Calculated properties

[MACE-MPA-0 (machine-learned potential)] BiSb3S4O4 (No. 38) (remark: doubtful: the cell and its end members may not have kept one structure): energy of mixing from BiSO and SbSO in the I4/mmm structure = -7.621 meV/atom
[EAM (force field)] Cu5Mo (No. 65) (remark: doubtful: it relaxed to a cell whose proportions differ from the given one's by over 8%; without LO-TO splitting): highest zone-center phonon = 244 cm-1